DFT results

1. Wulff shape of α (corundum, R-3c) Al2O3, with water at a chemical potential of -1.5 eV from a free molecule's energy at 0 K, built from the faces (0001), (01-12), (10-10), (11-20): r2SCAN+rVV10 (remark: not checked against measurements) area share of the (11-20) faces 18 %, area share of the (0001) faces 12 %, area share of the (01-12) faces 60 %, area share of the (10-10) faces 10 %